Simulation summary

Within r2SCAN+rVV10, LaSnSb2 (space group C2221) is found to have a formation enthalpy of -0.7 eV/atom. Within r2SCAN+rVV10, K$_2$SrPaSe$_4$ (potassium strontium protactinium selenide) (space group No. 10) is found to have an E_above_hull of 9 meV atom⁻¹, an atomisation energy per atom of 4.52 eV/atom, a volumetric mass density of 4.76 g/cc and a formation energy per atom including spin-orbit coupling of -1.832 eV/atom. BiGaAl$_2$Se$_6$ (bismuth gallium aluminum selenide) (space group No. 15) was studied in r2SCAN+rVV10, where its hole mass m$_h$ at 21 degrees from [10$\bar{1}$] equals 1.3 m_e, its m$_h$* along b equals 2.5 m_e and its hole mass m$_h$ at 17 degrees from [101] equals 4.5 m_e. RbKTiO$_3$ (rubidium potassium titanium oxide) (space group No. 11) was studied in DFT (r2SCAN), where its formation enthalpy equals -2.6 eV/atom.